[HSE06] an O vacancy in amorphous InGaZnO4, mean over 4 sites with 2 In + 1 Zn around the O site (remark: a learned potential made the glass; not checked against measurements): lowest single-hop barrier (charge +2, the vacancy moves) = 0.71 eV
[DD-PBE0] an O vacancy holding two H in amorphous In-Ga-Zn oxide (In:Ga:Zn = 5:1:6), mean over sites (remark: a learned potential made the glass; not checked against measurements; a larger cell would probably lower r2SCAN's barrier at some sites): lowest single-hop barrier (charge 0, from two H on metals to one H on metal and a hydroxyl) = 1.33 eV, lowest single-hop barrier (charge 0, from two H on metals to H2) = 1.51 eV
[HSE06 (relaxed in HSE06)] an O vacancy holding two H in amorphous In-Ga-Zn oxide (In:Ga:Zn = 2:1:3), mean over sites (remark: a learned potential made the glass; not checked against measurements; a larger cell would probably lower r2SCAN's barrier at some sites): lowest single-hop barrier (charge 0, from two H on metals to one H on metal and a hydroxyl) = 1.11 eV